DFT results

* alpha-As₂Te₃: r²SCAN+rVV10 density 6.04 g cm⁻³, energy relative to the most stable decomposition products -7 meV per atom, E_coh 2.73 eV per atom [measured: density = 6.25 g/cm³ (monoclinic), cohesive energy = 2.64 eV per atom (heats of formation)]
* CsCu2Br3 [Cmcm]: r²SCAN+rVV10 net spin moment 0.00 μB per atom
* hexagonal V₂CrB₆ [P6/mmm]: r²SCAN density 5.20 g cm⁻³, energy relative to the most stable decomposition products 6 meV per atom, E_coh 6.18 eV per atom, electronic DOS g(E_F) 0.40 per eV per atom
* H in Rh containing 2 ppm Pt at 135 °C and +1.5 GPa: PBE with harmonic transition-state theory and trapping (remark: positive pressure is hydrostatic tension) common logarithm of the apparent diffusivity in square meters per second -12.15, log10(permeability, mol/(s·m·Pa^0.5)) -14.91
* CdTe, doped with 10^17 cm⁻³ P and 10^17.5 cm⁻³ S, grown at 900 °C with anion share 0.1: VASP (PBEsol with hybrid band edges) (remark: in holes, at the solubility limit) base-10 logarithm of the doping limit per cm³ 18.16
* orthorhombic BaPbHf₂O₆ [Amm2]: r²SCAN density 9.17 g cm⁻³, E_coh 6.68 eV per atom
* Si: silicon with 2 O and 2 P added, and 2 Si removed, in charge state +1, structure b71c42: our DFT code (PBEsol) E_rel (start = 0) -0.14 eV
* tetragonal NaHf₄Ru₃Au₂ [P4/mmm]: r²SCAN density 13.05 g cm⁻³, energy relative to the most stable decomposition products 53 meV per atom, E_coh 5.89 eV per atom, electronic DOS g(E_F) 0.36 per eV per atom
* trigonal Mg₃Zr [P-3m1]: r²SCAN net spin moment 0.00 μB per atom
* monoclinic CsAg(NO₃)₂ [C2/m]: r²SCAN density 3.86 g cm⁻³, energy relative to the most stable decomposition products -6 meV per atom, E_coh 3.71 eV per atom
* tetragonal CsPt₂Sn₂ [I4/mmm]: GGA-PBE net spin moment 0.00 μB per atom
* LiPdH [P4/mmm]: GGA-PBEsol formation energy per atom -0.42 eV per atom
* TlAl4As3S2 [P-4m2]: r²SCAN+rVV10 density 4.35 g cm⁻³, E_coh 3.99 eV per atom
* orthorhombic K₂NaAlP₂ [Ibam]: r²SCAN+U ΔSCF Stokes shift ΔS of Eu²⁺ 0.21 eV
* 4-fold vacancy in ZrO₂ (Δμ(O) = −1.85 eV): HSE (remark: Fermi level 2 eV below the conduction edge) ΔE_form 4.12 eV
* cubic ZnIr₂Se₄ [Fd-3m]: mBJ calculated TB-mBJ direct–fundamental bandgap difference ΔE_g 0.03 eV